Computed values

- KScS2 in P-3m1, trigonal: LDA theoretical bandgap 1.50 eV
- NiPtPd8Bi2 in C2/m, monoclinic, at a pressure of 4.5 GPa: HSE06 theoretical bandgap 0.00 eV